{"formula": "AgCo", "sg": "P-6m2", "case": "(11-20) facet, 5.4 Å film", "xc": "CHGNet 0.3.0 (machine-learned potential)", "surface energy [J/m²]": 0.69}
{"formula": "In5P3As2", "sg": "Imm2", "case": "(100) facet, 6.4 Å film", "xc": "PET-OMat-S (machine-learned potential)", "surface energy [J/m²]": 0.55}
{"formula": "zinc-blende BiTl", "case": "(110) facet, 19.4 Å film", "xc": "PBEsol+D3", "remark": "doubtful: it includes the strain energy of another functional's geometry", "surface energy [J/m²]": 0.39}
{"formula": "CuO", "sg": "P4_2/mmc", "case": "(101) facet, 7.7 Å film", "xc": "rev-vdW-DF2", "remark": "doubtful: it includes the strain energy of another functional's geometry", "surface energy [J/m²]": 0.87}
{"formula": "TaWSi4", "sg": "Cmmm", "case": "(100) facet, 4.6 Å film", "xc": "DFT (LDA)", "remark": "doubtful: it includes the strain energy of another functional's geometry", "surface energy [J/m²]": 2.45}
{"formula": "ZnSb2", "sg": "Pa-3", "case": "(001) facet, 16.4 Å film", "xc": "optB88-vdW", "remark": "doubtful: it includes the strain energy of another functional's geometry", "surface energy [J/m²]": 0.34}
{"formula": "AlSc2N3", "sg": "P-3m1", "case": "(10-10) facet, 8.1 Å film", "xc": "DFT-PBEsol", "remark": "doubtful: it includes the strain energy of another functional's geometry", "surface energy [J/m²]": 3.14}
{"formula": "Al2GaP2As", "sg": "Imm2", "case": "(010) facet, 5.9 Å film", "xc": "DFT-PBEsol", "remark": "doubtful: it includes the strain energy of another functional's geometry", "surface energy [J/m²]": 1.05}
{"formula": "CrSe", "sg": "P6_3/mmc", "case": "(11-20) facet, 3.7 Å film", "xc": "DFT-PBE", "remark": "not the ground state; doubtful: it includes the strain energy of another functional's geometry", "surface energy [J/m²]": 0.32}
{"formula": "MoNi6Si6", "sg": "P6/mmm", "case": "(10-11) facet, 3.7 Å film", "xc": "DFT-PBE", "surface energy [J/m²]": 1.66}
{"formula": "In2Si2O7", "sg": "C2/m", "case": "(110) surface, 15.7 Å film", "xc": "DFT-PBE", "surface energy [J/m²]": 0.78}
{"formula": "Si2CN4", "sg": "Aea2", "case": "(100) facet, 11.0 Å film", "xc": "PET-OMat-S+D3(BJ) (machine-learned potential)", "surface energy [J/m²]": 1.41}
{"formula": "Al", "case": "(311) facet, 8.5 Å film", "expt.": "Al (Fm-3m): mean surface energy = 0.98 J/m² (crystal-vapor)", "xc": "PET-OMAD-S (machine-learned potential)", "surface energy [J/m²]": 1.12}
{"formula": "Cd2ZnS2Se", "sg": "I-4m2", "case": "(100) surface, 4.1 Å film", "xc": "r²SCAN+D4", "remark": "doubtful: it includes the strain energy of another functional's geometry", "surface energy [J/m²]": 0.44}
{"formula": "Sn3Se2Te", "sg": "P-3m1", "case": "(11-20) facet, 6.5 Å film", "xc": "PET-OMAD-S (machine-learned potential)", "surface energy [J/m²]": 0.55}
{"formula": "delafossite CoPtO2", "case": "(11-20) facet, 7.1 Å film", "xc": "PET-MAD-S 1.6 (machine-learned potential)", "surface energy [J/m²]": 2.09}
{"formula": "FeNi", "sg": "Cmmm", "case": "(010) facet, 10.8 Å film", "xc": "MEAM (force field)", "surface energy [J/m²]": 2.09}
{"formula": "A-type Sc2O3", "case": "(0001) facet, 11.1 Å film", "xc": "DFT-PBE", "remark": "doubtful: it includes the strain energy of another functional's geometry", "surface energy [J/m²]": 0.31}
{"formula": "FeB-type TiSi", "sg": "Pnma", "case": "(100) facet, 6.5 Å film", "xc": "PET-OMat-S (machine-learned potential)", "surface energy [J/m²]": 2.27}
{"formula": "Cd2SeTe", "sg": "R3m", "case": "(11-20) surface, 6.8 Å film", "xc": "DFT-PBE", "surface energy [J/m²]": 0.23}
{"formula": "MnP-type NiGe", "case": "(001) facet, 11.5 Å film", "xc": "MACE-MPA-0 (machine-learned potential)", "surface energy [J/m²]": 1.24}
{"formula": "Mg3ZnO4", "sg": "P4/mmm", "case": "(110) surface, 10.7 Å film", "xc": "DFT-PBE", "surface energy [J/m²]": 0.80}
{"formula": "GaBNSb", "sg": "P3m1", "case": "(11-20) facet, 6.9 Å film", "xc": "DFT-PBE", "remark": "doubtful: it includes the strain energy of another functional's geometry", "surface energy [J/m²]": 0.23}
{"formula": "monoclinic Ga2O3", "case": "(100) facet, 17.9 Å film", "xc": "DFT (LDA)", "surface energy [J/m²]": 0.87}
{"formula": "Ti2SO", "sg": "Imm2", "case": "(010) surface, 12.2 Å film", "xc": "DFT (LDA)", "remark": "doubtful: it includes the strain energy of another functional's geometry", "surface energy [J/m²]": 1.25}
{"formula": "α-quartz GeO2", "case": "(0001) facet, 5.8 Å film", "xc": "DFT (LDA)", "remark": "doubtful: it includes the strain energy of another functional's geometry", "surface energy [J/m²]": 1.79}
{"formula": "Hg4CdTe5", "sg": "R3m", "case": "(11-20) facet, 4.6 Å film", "xc": "DFT (LDA)", "remark": "doubtful: it includes the strain energy of another functional's geometry", "surface energy [J/m²]": 0.23}
{"formula": "Na3PSe4", "sg": "P-42_1c", "case": "(100) facet, 14.7 Å film", "xc": "PET-OMAD-S (machine-learned potential)", "surface energy [J/m²]": 0.27}
{"formula": "C54 TiSi2", "sg": "Fddd", "case": "(010) facet, 8.2 Å film", "xc": "DFT-PBEsol", "surface energy [J/m²]": 2.15}
{"formula": "ZrTi2N3", "sg": "P-3m1", "case": "(10-10) surface, 8.0 Å film", "xc": "WC", "remark": "doubtful: it includes the strain energy of another functional's geometry", "surface energy [J/m²]": 2.85}
{"formula": "Pd", "case": "(111) facet, 17.9 Å film", "expt.": "Pd (fcc, Fm-3m): mean surface energy = 2.1 J/m²", "xc": "DFT-PBE", "surface energy [J/m²]": 1.34}
{"formula": "Co2GeSi", "sg": "C2/m", "case": "(100) facet, 5.8 Å film", "xc": "DFT-r2SCAN", "remark": "doubtful: it includes the strain energy of another functional's geometry", "surface energy [J/m²]": 1.91}